Crystal & Symmetry & System & Functional & Result & experiment \\
\hline
Al3GaAs4 & P-43m & - & PBEsol0 & theoretical band gap 2.6 eV & Ga0.25Al0.75As (alloy, F-43m): band gap = 2.0 eV (300 K, indirect, Schottky barrier photoresponse) \\
cubic Mg2 Pb1 & #225 & with the lattice vectors of Mg$_2$Sn & CHGNet 0.3.0 (machine-learned potential) & Hill-averaged shear modulus G$_H$ 1.92 GPa; Hill Young's modulus E$_H$ 5.66 GPa; stiffness matrix element C11 37.62 GPa; stiffness matrix element C12 33.13 GPa; stiffness matrix element C44 1.73 GPa; ν (Hill average) 0.473 & unstrained Mg2 Pb1 (Fm-3m): shear modulus = 28.4 GPa (Voigt average from measured stiffnesses), Young's modulus = 68.2 GPa, C11 = 71.7 GPa, C12 = 22.1 GPa, C44 = 30.9 GPa, Poisson's ratio = 0.21 \\
GeSb2S4 & - & sheet & PBE0@PBE & theoretical lowest direct bandgap 1.427 eV & - \\
CdSnS2 & P-6m2 & - & optB88-vdW & ΔE$_f$ -0.5 eV/atom & - \\